DFT results

Compound & Case & Method & Remark & Result \\
\hline
homogeneous gas-phase silylation step VOCl3 + SiH4 → VO(SiH3)Cl2 + HCl & - & ωB97M-V//ωB97X-D3(BJ) & not checked against measurements & ΔH‡(298 K) relative to separated reactants on the singlet surface 153.2 kJ mol⁻¹ \\
gas-phase reaction Te(NEt2)2 + NH3 → Te(NH2)(NEt2) + HNEt2 & - & ωB97M(2)//PBE0-D3(BJ) & not checked against measurements; the barrier from the reactants' complex may be much higher & one-step barrier height in enthalpy at 298 K with respect to the free reactants 77.2 kJ mol⁻¹ \\
gas-phase reaction CH2CHCHCCH2 → CH2CCHCCH + H2 & - & optB88-vdW//PBE0-D3(BJ) & the same calculation in ωB97M-V missed its lab check on main-group barriers & activation enthalpy at 298 K (one step) 315.6 kJ mol⁻¹ \\
gas-phase reaction SnMe3(OEt) → SnHMe3 + MeCHO & - & CCSD(T)//PBE0-D3(BJ) & not checked against measurements & enthalpy of activation at 298 K (one step) 207.4 kJ mol⁻¹ \\
the gas-phase reaction ZrCp2Me2 + HF → ZrCpMe2F + CpH & - & PBE0-D3(BJ) & not checked against measurements; the barrier from the reactants' complex may be much higher & one-step barrier height in enthalpy at 298 K with respect to the free reactants 62.0 kJ mol⁻¹; ΔS_act at 298 K, 1 bar (one step, reactants at infinite separation) -130 J/(mol K) \\
gas-phase reaction WF6 + Si(NH2)(OSiH3)3 → W(NHSi(OSiH3)3)F5 + HF & second reactant: a molecular model of an amino group on oxide; surface modeled: silicon oxynitride & PW6B95-D3(BJ)//ωB97X-D3(BJ) & not checked against measurements & ΔH‡(298 K) relative to separated reactants on the singlet surface 83.1 kJ mol⁻¹ \\
gas-phase reaction Mo(cyclo[CH2CHCHCHCHCHCH])(CO)2 + Si(OH)(NH2)3 → MoH(cyclo[CH2CHCHCHCHCHCH])(OSi(NH2)3)(CO)2 & second reactant: a molecular model of a silanol on nitride; surface modeled: silicon nitride & ωB97M-V//ωB97X-D3(BJ) & not checked against measurements & ΔH‡(298 K) relative to separated reactants on the singlet surface 5.5 kJ mol⁻¹ \\
gas-phase reaction MoF6 + NH3 → MoF5(NH2) + HF & - & PBE0-D3(BJ) & not checked against measurements; the barrier from the reactants' complex may be much higher & one-step barrier height in enthalpy at 298 K with respect to the free reactants 66.0 kJ mol⁻¹; ΔS_act at 298 K, 1 bar (one step, reactants at infinite separation) -144 J/(mol K) \\
gas-phase reaction MoF6 + cyclo[NHSiH2NHSiH2] → Mo(cyclo[NSiH2NHSiH2])F5 + HF & second reactant: a molecular model of a silazane ring of two Si; surface modeled: silicon nitride & PW6B95-D3(BJ)//ωB97X-D3(BJ) & not checked against measurements; a structure keeps a stray imaginary mode & ΔH‡(298 K) relative to separated reactants on the singlet surface 55.6 kJ mol⁻¹ \\
the gas-phase reaction SbH2Et → SbH + C2H6 & - & r2SCAN-D4//PBE0-D3(BJ) & not checked against measurements; the products need a change of spin & enthalpy of activation at 298 K (one step) 169.4 kJ mol⁻¹ \\
gas-phase reaction AlH2(OMe) → AlH + MeOH & - & PBE0-D3(BJ) & not checked against measurements & enthalpy of activation at 298 K (one step) 280.2 kJ mol⁻¹; ΔS‡ (298 K, 1 bar), one step 8 J/(mol K) \\
gas-phase reaction NH2CH2CH2NH2 → CH2CHNH2 + NH3 & - & PBE0-D3(BJ) & the same calculation in ωB97M-V missed its lab check on main-group barriers & activation enthalpy at 298 K (one step) 287.9 kJ mol⁻¹; entropy of activation at 298 K and 1 bar for a single step 3 J/(mol K) \\
gas-phase reaction Zn(OtBu)2 + NH3 → Zn(NH2)(OtBu) + tBuOH & - & r2SCAN-D4//PBE0-D3(BJ) & not checked against measurements; the saddle lies below the separated products; the reactants first form a complex; the barrier from the reactants' complex may be much higher & one-step barrier height in enthalpy at 298 K with respect to the free reactants -9.5 kJ mol⁻¹ \\
the gas-phase reaction Ru(C2H5)Cp(CO)2 + Si(NH2)4 → Ru(NHSi(NH2)3)Cp(CO)2 + C2H6 & second reactant: a molecular model of an amino group; surface modeled: silicon nitride & PW6B95-D3(BJ)//ωB97X-D3(BJ) & not checked against measurements; another of the model's groups binds in the highest saddle, which may lie too low & ΔH‡(298 K) relative to separated reactants on the singlet surface 165.0 kJ mol⁻¹ \\
gas-phase reaction Rh(acac)(cod) → Rh(CH3)(cod) + CH3C(O)CHCO & acac: acetylacetonate, cod: 1,5-cyclooctadiene & ωB97M(2)//PBE0-D3(BJ) & the same calculation in ωB97M-V missed its lab check on main-group barriers; the saddle lies below the separated products; a bond opens before this saddle, over an unknown barrier & activation enthalpy at 298 K (one step) 174.5 kJ mol⁻¹ \\
the gas-phase reaction AsH2(iBu) → AsH3 + Me2C=CH2 & - & r2SCAN-D4//PBE0-D3(BJ) & not checked against measurements & enthalpy of activation at 298 K (one step) 232.7 kJ mol⁻¹ \\